DFT results

formula; symmetry; system; functional; result; measured
magnesite (magnesium carbonate); R-3c; -; HSE06@PBE; calculated minimum vertical band gap 7.659 eV; -
InGaS2Se; Cmc21; -1.5% uniaxial strain along [010]; r²SCAN+rVV10; calculated minimum vertical band gap 1.995 eV; -
NaSr2AcTe2Se2; P2/m; +3% uniaxial strain along [010], other dimensions held; MN15-L; calculated minimum vertical band gap 1.534 eV; -
KNaRbIrH6; F-43m; -; MS1; calculated minimum vertical band gap 3.904 eV; -
cubic CaGeF6; Fm-3m; pressure: 4 GPa; r²SCANh; calculated minimum vertical band gap 8.791 eV; -
cubic Na4Ta3NbO12; Im-3m; -; r2SCAN; calculated minimum vertical band gap 2.603 eV; -
trigonal BiTeF; P3m1; uniaxial strain ε = +0.8% along [11-20]; r²SCAN+D3(BJ); calculated minimum vertical band gap 1.452 eV; -
rhombohedral Cs3Rb2AgSb2; R-3m; -; evGW@r²SCAN; calculated minimum vertical band gap 2.505 eV; -
LiNbO2; P63/mmc; -1% biaxial strain in the (10-10) plane; HSE06; "calculated minimum vertical band gap 2.353 eV; energy difference ΔE with respect to the unstrained lattice 2.327 meV/atom; average in-plane stress (tensile positive) -4.002 GPa"; -
hexagonal ordered Si0.5Sn0.5; P-6m2; pressure: 2 GPa; B1WC; calculated minimum vertical band gap 0.916 eV; -
monoclinic Pd2Cl5F3; Cm; -2.4% (001) biaxial strain; GLLB-SC; calculated minimum vertical band gap 0.844 eV; -
monoclinic CGe; C2/m; -; HSE06; calculated minimum vertical band gap 1.949 eV; -
CuAu-ordered CuAlSe2; P-4m2; -; TASK; calculated minimum vertical band gap 2.539 eV; CuAlSe2 (chalcopyrite, I-42d): band gap = 2.65 eV (110 K, direct)
monoclinic Hg2Zn2STe3; Pm; -; mBJ; calculated minimum vertical band gap 0.455 eV; -
SiF4; I-43m; at 2 GPa; HSE06+D3; calculated minimum vertical band gap 11.14 eV; -
KNaZn2P2; P-3m1; -; PBE0-1/3; calculated minimum vertical band gap 3.052 eV; -
monoclinic CsGaSe2; C2/c; -; GW (G0W0@HSE06); calculated minimum vertical band gap 4.432 eV; -
CdInSbTe; R3m; -; SCAN0; calculated minimum vertical band gap 1.571 eV; -
triclinic Sn2PdTeS4Se; P1; -; rev-vdW-DF2; calculated minimum vertical band gap 0.846 eV; -
rhombohedral Cs2K2ZnAs2; R-3m; -; r2SCAN; calculated minimum vertical band gap 1.374 eV; -
orthorhombic FrAuS; Cmcm; -; LDA; calculated minimum vertical band gap 1.004 eV; -
TiSn2S3Se3; P3m1; on the lattice of ZrSn2S3Se3; rSCAN; calculated minimum vertical band gap 0.624 eV; -
tetragonal cesium tellurate; I-42m; -; HSE12s; calculated minimum vertical band gap 5.234 eV; -
trigonal SrSnF6; P312; sheared by +3.6% between the [11-20] and [1-100] axes; HSE06; calculated minimum vertical band gap 8.051 eV; -